First-principles data

antipolar orthorhombic (Pbca) HfO2 with N on 1.56% of the anion sites and H on 1.56% of the anion sites, supercell of Hf₃₂O₆₂NH, σij = 0 for all components | r²SCAN+rVV10 (remark: not checked against measurements) | energy relative to the polar o-phase (Pca2_1) -18.3 meV per formula unit
bare w-ZnO(101̄0), ordered monolayer of C6H6O (R-OH → RO* + H*, R = phenyl, H* on a surface anion) | r²SCAN+rVV10 on rev-vdW-DF2 geometries (remark: this kind of calculation missed its lab check) | packing density with the lowest energy per molecule among 2.39, 2.98 and 3.98 2.98 molecules/nm²
zinc-blende CdTe (F4̄3m, No. 216), chlorine–arsenic defect pair (Cl(Te)–As(Te)), charge 0, atom: As with 4 Cd at 2.54 to 2.60 Å, part of the defect | HSE06 ΔSCF on r²SCAN geometries (remark: such values missed their lab check) | As 3d XPS chemical shift vs. As on the Te site (q = -1) 0.37 eV
wurtzite GaN (P6₃mc, No. 186), zinc–iron defect pair (Zn(Ga)–Fe(Ga)), charge -1, spin 5/2, about Cs symmetry, nucleus: N with 2 Ga at 1.91 Å, 1 Fe at 1.92 Å and 1 Zn at 2.03 Å, 1.92 Å from the atom with the most spin | HSE (remark: the sign means little, as η is near 1) | ¹⁴N quadrupole coupling constant e²qQ/h 0.74 MHz | EFG asymmetry (Vxx − Vyy)/Vzz 0.91
Ge–Si bond oxidation in GeH₂(SiH₃)-SiH₃ (SiGe cluster model) by aqueous Br₂, etchant conc. 1 M, single-step oxidation, 3 added explicit H₂O | ωB97M-V/C-PCM//B3LYP-D4 (remark: this method missed its lab check; ωB97M-V's barriers for Ge and SiGe are far above those from measured etch rates) | free energy of activation ΔG_act (25 °C, max. rise from reactants or any prior minimum) 111.9 kJ mol⁻¹ | per-bond log10 TST rate (rate in s⁻¹) for 1 M etchant at T = 25 °C -6.8
amorphous multicomponent oxide with In, Ga and Zn cations in a mole ratio of 2:1:2, Ga atom (neighbours O at 1.86, 1.94, 1.95 and 2.01 Å; H at 1.71 Å; nearest metal Zn at 2.87 Å; 1.71 Å from the defect) at an O vacancy holding one H (charge -1; as H on metal; the missing O was bonded to 2 In and 1 Ga; nearest metals Ga at 1.6 Å, In at 1.6 Å, In at 2.8 Å, Ga at 3.2 Å and Zn at 3.5 Å) | r²SCAN ΔSCF (remark: not checked against measurements; a learned potential made the glass; it may ionize in a larger cell; metals trap two of the electrons, and in HSE06 such forms are almost never as stable as charge +1; without the cell's charged background, about 0.2 eV higher per unit of positive charge) | ΔBE(Ga 2p) relative to the Ga mean in the defect-free film -0.28 eV
CHC(O)CC(O)O adsorbed on Ir(100) | optB88-vdW//rev-vdW-DF2 (remark: the same calculation in rev-vdW-DF2 missed its lab check) | formation energy relative to CH₄(g), H₂O(g) and H₂(g) 4.70 eV
amorphous multicomponent oxide with In, Ga and Zn cations in a mole ratio of 1:1:2, Ga atom (bonded to 4 O; 3.29 Å from the defect) at an O vacancy (charge 0; the missing O was bonded to 2 In and 2 Zn; nearest metals Zn at 1.6 Å, In at 1.9 Å, In at 2.4 Å, Zn at 2.6 Å and Ga at 3.3 Å) | LAK on r²SCAN geometries (remark: such values missed their lab check; a learned potential made the glass) | ⁷¹Ga quadrupolar coupling constant C_Q 11.5 MHz
monoclinic Ga₂O₃, lithium–hafnium defect pair (Li(Ga)–Hf(Ga)), charge +1, spin 1, on the Ga site with 4 O at a mean 1.84 Å and the Ga site with 6 O at a mean 2.00 Å, about C1 symmetry, nucleus: Li with 4 O at 1.82 to 1.94 Å, part of the defect, 1.94 Å from the atom with the most spin | HSE | ⁷Li Fermi contact coupling A_iso -3.15 MHz | dipolar HFCC A_dip of ⁷Li (A∥ = A_iso + 2A_dip) -1.60 MHz | nuclear quadrupole coupling constant of lithium-7 0.17 MHz | N↑ − N↓ in the atom's Voronoi cell -0.004 electrons | s-orbital spin population in the atom's PAW sphere -0.001 electrons | p-orbital spin population in the atom's PAW sphere -0.002 electrons
amorphous Ga-Zn-O with Ga:Zn = 2:1, O atom (bonded to 2 Ga and 1 Zn at 1.83 to 1.95 Å) (the 4th highest in coupling of 4 such), defect-free, melt-quenched sample 6 | HSE06 on r²SCAN geometries (remark: such values missed their lab check; a learned potential made the glass) | ¹⁷O NMR quadrupolar coupling parameter C_Q 4.81 MHz
bixbyite In2O3 (Ia-3), N on O's site next to N on O's site, charge +2, spin 1, about C2 symmetry | DD-PBE0 on HSE06 geometries (remark: such values missed their lab check; not corrected for spin contamination) | spin-spin dipolar zero-field splitting parameter D 20836 MHz | unsigned ZFS E value (electron spin dipolar term only) 233 MHz
aminated monoclinic HfO2(001), with 3.8 bridging NH2 and 3.8 bridging OH per nm², F atom (bonded to 2 Hf of the surface) of reacted hexafluorobutadiene (split into C4F5 (on O) and F (on Hf)), coverage 0.95 per nm² | r²SCAN on r²SCAN+rVV10 geometries (remark: the surface is metastable, as it has a lower form; other products may be lower) | ground-state partial charge on F from Bader analysis -0.78 e | Q_Bader of F (final state, incl. core-hole charge) -0.03 e | number of electrons gained by the adsorbate on core-hole formation from Bader analysis, which overestimates the charge transfer 0.16
aqueous reaction Si(OH)₃-CH₃ + H2O (Si–C cleavage, low-k organosilicate cluster model), 4 additional explicit water molecules, pure water, direct pathway without an adduct | ωB97M-V/SMD//B3LYP-D4 (remark: this method missed its lab check) | ΔG of the reactant complex vs. separated reactants (25 °C) 14.1 kJ mol⁻¹ | ΔGTS relative to separated reactants, Si-O formation, Si-C rupture and transfer of 2 H, 25 °C 207.3 kJ mol⁻¹ | Gibbs free energy change from the separated reactants to the product complex at 25 °C -71.9 kJ mol⁻¹
reaction Al(C2H5)2(EtCp)* → Al(C2H5)(EtCp)* + C2H5* on Al-terminated NiAl(100) | harmonic transition-state theory on r²SCAN+rVV10//rev-vdW-DF2 (remark: the same calculation in rev-vdW-DF2 missed its lab check on barriers) | log10 of the reaction probability per gas-surface collision at 300 °C 0.0
Ge (Fd-3m), ordered alloy with Si on 1 of 32 Ge sites, neutral Ge31Si cell of symmetry I-43m, in tension along [111], other stresses relaxed | r²SCAN | true stress at 15% elongation 14.4 GPa | true stress at 17.5% elongation 14.7 GPa | true stress at 20% elongation 14.3 GPa
SiO2, recoiling O atom, α-quartz structure, bonded to 2 Si, 180-atom cell at 0 K, kicked about 3° off the line of one of its bonds, towards that neighbour, 3° from pointing at a bonded neighbour, 71° from the c axis, on a line that passes 0.1 Å from the Si atom 1.6 Å ahead, one trajectory after a recoil of 51.4 eV | r²SCAN molecular dynamics (remark: the pseudopotentials are a few % off in the closest collision) | excess potential energy over the defect-free crystal at t = 2.72 fs 24.12 eV | excess potential energy over the defect-free crystal at t = 3.69 fs 34.86 eV | excess potential energy over the defect-free crystal at t = 5.55 fs 11.79 eV | excess potential energy over the defect-free crystal at t = 8.31 fs 6.71 eV | excess potential energy over the defect-free crystal at t = 12.57 fs 9.60 eV | excess potential energy over the defect-free crystal at t = 18.77 fs 19.45 eV
initially bare (110)-oriented rutile GeO₂ after replacement of 2.8 × 10¹⁴ O atoms/cm² with 2 F per atom removed, reaction O(surface) + F2(g) → 2 F(surface) + 1/2 O2(g), 1.07 nm^2 surface supercell | r²SCAN+rVV10 (remark: not checked against measurements; sensitive to the slab's thickness) | average ΔE of reaction over the coverage range from zero to the present coverage -4.74 eV
monoclinic ZrO2 (P21/c), Ta on Zr's site next to Y on Zr's site, in its lowest form at each charge | HSE (remark: the supercell may bias an open shell's anisotropy; its two charges lie on unlike sites or axes; not checked against measurements) | Fermi level above EV at which the stable charge state changes between 0 and -1, for a hydrostatic volume change of -1.5% 4.828 eV | Fermi level above EV at which the stable charge state changes between 0 and -1, for a hydrostatic volume change of +1.5% 4.773 eV | ε(0/-1) − E_VBM at -2% biaxial (001) strain 4.964 eV | ε(0/-1) − E_VBM at +2% biaxial (001) strain 4.673 eV | Fermi level above EV at which the stable charge state changes between 0 and -1, at -1% strain under uniaxial stress along [100] 4.837 eV | Fermi level above EV at which the stable charge state changes between 0 and -1, at +1% strain under uniaxial stress along [100] 4.744 eV
α-Al₂O₃(0001) (hydroxylated, bridging OH: 15.3 nm⁻²), band of the O-H stretch of OH bonded to two Al (the lower in wavenumber of 2 such; one mode per cell) at the reacting site before the step O-H* + Ru(EtCp)2 → O-Ru(EtCp)* + EtCpH, supercell cross-section 1.4 nm² | rev-vdW-DF2 | avg. bond length (stretching bonds) 0.972 Å
Mo(110), with half a layer of O in threefold hollows (2×1), band of the in-plane vibration of H bonded to three Mo (mixed with the up-and-down vibration of H bonded to three Mo; the higher in wavenumber of 2 such; one mode per cell) at the reacting site after the step N2H4 → NHNH2* + H* (N2H4 dissociates at a bond to H), 1.1 nm² cell | rev-vdW-DF2 (remark: not checked against measurements; the product may have lower forms) | absolute IR intensity A per cell (E-field perpendicular to the surface) 0.7 km/mol
clean Si(100)-p(2×2) with buckled dimers, band of the bend of CH bonded to two C and Hf (the 2nd highest in wavenumber of 6 such; one mode per cell) at the reacting site after the step HfCp(NMe2)3 → Hf(C5H5)(NMe2)2* + NMe2*, supercell cross-section 1.2 nm² | rev-vdW-DF2 (remark: the product may have lower forms) | vibrational frequency in the harmonic approximation 1248 cm^-1
rutile SnO₂, zinc on the tin site (Zn(Sn)), N↑ − N↓ equivalent to 1 μB at q = -1 and 0 μB at q = -2 | HSE06 + one-dimensional multiphonon theory (remark: the carrier changes its orbital on the way; other routes probably dominate; depends on where the coupling is taken; such values missed their lab check badly, and real capture can be far faster) | σn (direct multiphonon, 300 K, q = -1) 1.4e-21 cm² | σn (direct multiphonon, 150 K, q = -1) 3.8e-22 cm² | σn (direct multiphonon, 450 K, q = -1) 2.4e-21 cm² | electron trapping coefficient at 300 K via direct multiphonon emission, trap charge state -1 prior to capture 3.4e-14 cm³/s | Ea of the electron capture cross section around 300 K, defect initially in charge state -1 0.04 eV
rutile GeO2 (P42/mnm) with Ce on 2.08% of the Ge sites (7.5×10²⁰ cm⁻³), periodic array of neutral dopants, at the undoped r2SCAN lattice, site symmetry mmm, no spin-orbit coupling | LAK on r²SCAN geometries (remark: not checked against measurements; another form is close in energy, and other methods may prefer it) | host-core-aligned shift of the valence band maximum (VBM) with doping 0.008 eV | remaining spectral weight at the top of the valence band 97 % | Ce character of the VBM 0.0 % | ΔEC on doping (host-core aligned) 0.138 eV | CBM spectral weight 94 % | Ce-projected weight of the conduction-band edge 0.1 %
inward diffusion of F at the Rh(100) surface, the most weakly bound atom of an adsorbed layer of 10.4 F atoms/nm² (6 per cell), with the others left on the surface, from its most stable site up to 2.15 Å deep to that 2.15 to 4.3 Å deep | r²SCAN+rVV10 on rescaled rev-vdW-DF2 geometries (remark: not checked against measurements; metastable, as a structure with another adatom moved lies lower; the saddle leads to a state with a displaced host atom; the saddle leads to a state with another adatom moved; not the effective barrier, as the route passes a lower minimum that would trap the atom) | transition-state energy relative to the initial state, excluding zero-point energy 2.71 eV
O dangling bond (backed by three Hf) with added H near the interface of amorphous HfO2 on monolayer WS2, z = 1.5 Å into amorphous HfO₂, with z = 0 at interface 2 | HSE06+D3(BJ) (remark: one site in one model; a lower structure may be missing; not checked against measurements) | hydrogen binding energy (positive when bound, relative to the free atom) for a charge-conserving reaction at q = 0 5.00 eV | binding energy relative to a free H atom, positive if bound, Fermi level at the gap center of 1L WS₂ 3.90 eV | ΔEb (positive if bound) vs. a free H atom, EF = Ec of monolayer WS₂ 2.86 eV
amorphous multicomponent oxide with In, Ga and Zn cations in a mole ratio of 4:1:1, O atom (bonded to 3 In and 1 Zn; 3.42 Å from the defect) at an O vacancy (charge 0; the missing O was bonded to 4 In; nearest metals In at 1.8 Å, In at 2.1 Å, In at 2.2 Å, In at 2.8 Å and In at 3.5 Å) | r²SCAN (remark: not checked against measurements; a learned potential made the glass; includes a lasting rearrangement of the glass; with the core hole its sign may differ) | O 1s BE shift (initial state only) vs. mean O BE of the defect-free film -0.26 eV | initial-state O 1s core-level binding energy shift relative to the same atom in the defect-free structure -0.12 eV
As DB (backed by 2 Ga + 1 In) near the Al₂O₃/In₀.₅Ga₀.₅As(110) interface, 1.0 Å into the In0.5Ga0.5As from interface 1, the upper (110) face of In0.5Ga0.5As against Al2O3, total charge 0, reaction: among the atoms of As• + HCl, a step that breaks As-Ga, Al-O, Al-O, Al-O, Al-Cl and O-H and forms As-Cl, Ga-O, Al-O, Al-H, O-Al, Al-O and Al-H | HISS + transition-state theory with a kT/h prefactor (remark: one path at one site in one model; a more direct path may be much lower; may include a change elsewhere in the stack; the reactants have a lower arrangement; not checked against measurements) | common logarithm of the forward rate coefficient in s⁻¹, with zero-point correction, at 125 °C -20.5 | common logarithm of the forward rate coefficient in s⁻¹, with zero-point correction, at 400 °C -6.6
trigonal NbLiO₃, fluorine on the oxygen site (F(O)) | HSE (remark: the host's gap is unsure; this method missed its lab check) | donor ionization energy (+/0) 0.60 eV
amorphous In-Ga-Zn oxide (In:Ga:Zn = 1:4:1), Ga atom (bonded to 4 O at 1.85 to 1.88 Å), defect-free, quenched sample 6 | HSE06 on r²SCAN geometries (remark: such values missed their lab check; a learned potential made the glass) | ⁷¹Ga quadrupolar coupling constant C_Q 17.1 MHz
zinc-blende GaP, vacancy–magnesium defect pair (v(Ga)–Mg(Ga)), minimum-energy configuration at every charge state | HSE (remark: not checked against measurements) | relaxation volume for q = -2, EF at the VBM -14.0 Å^3 | relaxation volume for q = -2, EF at the CBM -7.6 Å^3 | minimum dE_f/dε over defect orientations for biaxial tensile strain in the (001) plane, q = -2, EF at the VBM 22 meV/% | largest (most positive) strain derivative of the formation energy among defect orientations, (001) biaxial tension, charge state -2, Fermi level at the valence band maximum 220 meV/% | strain derivative of the defect formation energy for uniaxial stress along [110] (tensile strain positive), charge state -2, EF at the VBM, minimum over defect orientations -12 meV/% | upper limit over orientations of the formation energy vs. tensile strain slope, uniaxial stress along [110], charge -2, Fermi energy at the valence band edge 227 meV/%
bare tetragonal SrTiO3(001), SrO-ended, ordered monolayer of the sulfonic acid C6H6O3S (R-SO3H → RSO3* + H*, R = phenyl, H* on a surface anion), coverage 3.3 molecules nm⁻², 1 per surface cell | optB88-vdW on rev-vdW-DF2 geometries (remark: this kind of calculation missed its lab check; such changes were mostly too negative) | work function shift relative to the uncoated surface, from the vacuum potential step in the absence of band bending 0.92 eV
the reaction SiH3CH3* → SiH2CH3* + H* on Si-terminated TaSi2(10-12) precovered with 15.7 F per nm², 1.53 nm² cell | rev-vdW-DF2 (remark: the layer has a lower arrangement that the search missed; the surface itself rearranges; counts from the reactant's rearranged layer; the search may have missed a lower arrangement of the layer; may include a further rebuilding of the surface) | stretched Si-H bond length in the TS geometry (bond breaking) 1.90 Å | absolute value of the transition-state imaginary frequency, frozen slab 162 cm^-1 | Q_ads^TS (Bader, net) -0.10 e | ZPE correction to the forward barrier -0.03 eV